Q: What does r2SCAN give for Sc5Fe2Cu (I4/mcm)?
A: The nearest neighbours (Fe–Fe) is 2.23 Å, the nearest neighbours (Sc–Fe) is 2.72 Å and the nearest neighbours (Sc–Cu) is 2.88 Å.

Task: estimate the r2SCAN+rVV10 result for RbH2Cl (Pmmn).
Answer: electron mass (along c) 0.69 m_e, electron mass (along b) 0.88 m_e and electron mass (along a) 1.1 m_e

Q: What does r2SCAN give for Sc6Ni5Ir (Cmmm)?
A: The volume is 15.8 Å³ per atom.

Q: What does r2SCAN+rVV10 give for C27H33N3O5 (P1)?
A: The nearest neighbours (H–O) is 0.98 Å, the nearest neighbours (H–N) is 1.02 Å, the nearest neighbours (C–H) is 1.08 Å, the nearest neighbours (C–O) is 1.22 Å, the nearest neighbours (C–N) is 1.33 Å and the nearest neighbours (C–C) is 1.34 Å.

Task: estimate the r2SCAN result for Mg2Pt3Zn4 (C2/m).
Answer: absorption of a small sphere in water (400 to 700 nm) 20 μm²/μm³ and absorption of a small sphere in water (700 to 1350 nm) 5.6 μm²/μm³

Q: What does r2SCAN give for L12 NdPt3 (remark: metallic, and in good metals electrons carry most of the heat)?
A: The bulk over shear modulus is 2.68, the longitudinal sound speed is 3.91 km/s, the transverse sound speed is 1.95 km/s, the mean sound speed is 2.19 km/s, the Debye temperature is 248 K and the minimum lattice thermal conductivity is 0.63 W/(m K).

Task: estimate the r2SCAN result for TiFe6P4 (P-6m2).
Answer: resistivity times mean free path along worst axis 89.8 ×10⁻¹⁶ Ω m²

Task: estimate the r2SCAN result for Mg2Rh3Sn2 (R3m).
Answer: formation energy -0.60 eV per atom

Q: What does r2SCAN give for Rh5AuGa4 (P4/mmm)?
A: The mean Bader charge (Rh) is -0.52 e, the mean Bader charge (Au) is -0.20 e and the mean Bader charge (Ga) is 0.70 e.

Q: What does r2SCAN shifted to the HSE06 gap give for La2MgTcO6 (C2/m)?
A: The refractive index at 589 nm (nearly perpendicular to the bc plane) is 2.18, the refractive index at 589 nm (at 12° from b) is 2.21 and the refractive index at 589 nm (at 11° from c) is 2.24.

Task: estimate the r2SCAN result for V4AuSiC2 (P-6m2).
Answer: interband ε2 (0.5 eV) 51, interband ε2 (0.75 eV) 42, interband ε2 (1 eV) 49, interband ε2 (1.25 eV) 46, interband ε2 (1.5 eV) 33 and interband ε2 (2 eV) 20

Task: estimate the r2SCAN result for Pt2Ga3 (P-3m1).
Answer: absorption of a small sphere in water (400 to 700 nm) 13 μm²/μm³ and absorption of a small sphere in water (700 to 1350 nm) 7.1 μm²/μm³